Simulation summary

Within PET-OMAD-S (machine-learned potential), Al substituting for Sn (next to 6 As) in As3PSn4 [Pm-3m] (1-in-16 replacement) is found to have a substitution energy of -0.13 eV.

Within PBEsol+D3(BJ), the (11-20) surface of S [Pm-3m] (16.0 Å film) (remark: doubtful: it includes the strain energy of another functional's geometry) is found to have a surface energy of 0.69 J/m2.

Within GGA-PBEsol, Ga2AlP3 [Imm2] is found to have a theoretical band gap of 1.54 eV.

Se2SnZn [R3m] was studied in SevenNet-l3i5+D3(BJ) (machine-learned potential), where its bulk modulus equals 31 GPa.

A neutral O-site vacancy (4-fold site) in M'-type yttrium tantalate (24-atom supercell, referenced to the pure elements) was studied in MACE-MPA-0+D3(BJ) (machine-learned potential), where its formation energy equals 6.41 eV.

A neutral Si-site vacancy (7-fold site) in Al8C3Si3 [P-1] (28-atom supercell, referenced to the pure elements) was studied in PET-OMAD-S (machine-learned potential), where its formation energy equals 0.39 eV.

Within SevenNet-l3i5 (machine-learned potential), Se substituting for Cl (site 1 of 2) in Cl3HRb4 [P4/mmm] (1-in-12 replacement) is found to have a substitution energy of 2.38 eV.

The (111) surface plane of L12 AuPd3 (9.1 Å thick film) was studied in GGA-PBEsol, where its work function equals 5.44 eV.

Within r²SCAN, the (010) surface plane of h-Al2Ti (12.1 Å thick film) (remark: doubtful: it includes the strain energy of another functional's geometry) is found to have a surface energy of 1.70 J/m2.

In experiments on SnO (P4/nmm), a = 3.81, c = 4.82 Å (B10 type) and the density is 6.446 g/cm³ (tetragonal, 273 K). alpha-stannous oxide [P4/nmm] was studied in PBE+D3(BJ), where its lattice constant a equals 3.844 Å, its lattice constant c equals 4.743 Å, its density equals 6.384 g/cm³, its mean distance to the nearest neighbour equals 2.245 Å and its mean spacing of the layers equals 4.742 Å.

The (010) surface plane of Al3As3Bi2Ga3Sb [Cm] (6.4 Å thick film) was studied in LDA (remark: doubtful: it includes the strain energy of another functional's geometry), where its surface energy equals 0.66 J/m2.

Within LDA, Ni substituting for Fe in Fe [Fm-3m] (1 in 27) (remark: doubtful) is found to have a density of states within about 0.4 eV of the Fermi level of 1.609 states/eV per atom.

The (110) surface plane of chalcopyrite As2MgSn [I-42d] (6.5 Å thick film) was studied in LDA, where its ionization energy equals 5.24 eV.

Within HSE06@PBE, the (11-20) surface plane of Ca2ClSb [P3m1] (4.6 Å thick film) is found to have an electron affinity of 2.46 eV.

Within PET-OMAD-S (machine-learned potential), GeSeSnTe [R3m] is found to have a volume of 26.3 Å³/atom.

The (100) surface plane of As2CaNi2 [I4/mmm] (6.2 Å thick film) was studied in GGA-PBE, where its density of states within about 0.2 eV of the Fermi level equals 0.565 states/eV per atom.

The (101) surface plane of IrZr2 [I4/mcm] (4.3 Å thick film) was studied in r²SCAN, where its surface energy equals 1.80 J/m2.

Within SevenNet-l3i5 (machine-learned potential), a neutral Ti-site vacancy in tetragonal STO (40-atom supercell, referenced to the pure elements) is found to have a formation energy of 14.31 eV.

selenium disulfide (SeS2) [C2] was studied in PBE+D3(BJ) (remark: doubtful), where its volume equals 23.3 Å³/atom.

Within GGA-PBEsol, a neutral Lu antisite on the Ga site in L12 Ga3Lu (gallium-rich, 32 atoms/cell) (remark: doubtful) is found to have a formation energy of 2.82 eV.

Within r²SCAN+D3(BJ), a two-dimensional (2D) nanosheet of As5PSi6 (remark: doubtful) is found to have an electron affinity of 3.89 eV.

In experiments on SiO2 (phase not stated), the electron affinity is 0.9 eV. Within HSEsol, the (0001) surface plane of low quartz (silicon dioxide) (5.5 Å thick film) is found to have an electron affinity of 4.43 eV.

Within rVV10, a sheet of TiPBr [P3m1] (2 layers) is found to have a cleavage energy of 0.43 J/m2.

When ZrO2 (phase not stated) is measured, the electron affinity is 2.07 eV. The (110) surface of anatase-type ZrO2 [I41/amd] (5.7 Å film) was studied in GGA-PBE, where its electron affinity equals 2.80 eV.

Within GGA-PBEsol, AlGa2In [Pmmm] is found to have a density of states within about 0.4 eV of the Fermi level of 0.426 states/eV per atom.

Within GGA-PBE, the (010) surface plane of bismuth selenochloride (BiSeCl) [Pnma] (6.2 Å thick film) is found to have an ionization energy of 5.77 eV.

Within r²SCAN+rVV10, C substituting for N (site 1 of 2) in BN [P-6m2] (12.5% C) is found to have a lattice constant a of 2.527 Å, a lattice constant c of 6.438 Å, a mean distance from the doped site to its 3 nearest neighbours of 1.496 Å and a change in volume per atom of 1.855 %.

The (010) surface plane of CaCdO8S2 [Amm2] (10.4 Å thick film) was studied in GGA-PBEsol, where its ionization energy equals 7.59 eV.

A neutral S-site vacancy in Mo2STe3 [P3m1] (periodic cell with 24 atoms) was studied in LDA (remark: doubtful), where its net spin moment of the cell equals 0.001 μB.

Within GGA-PBEsol, Zr substituting for Sr in B2 CdSr (x_Zr = 12.5%) is found to have a density of states within about 0.4 eV of the Fermi level of 0.712 states/eV per atom.

Neutral interstitial O in As2Ga2InN [P3m1] (periodic cell with 24 atoms) was studied in GGA-PBEsol, where its largest shift of a host atom equals 0.512 Å.

Within GGA-PBE, TiIrSi2 [Pmc21] is found to have a formation energy of -0.49 eV/atom.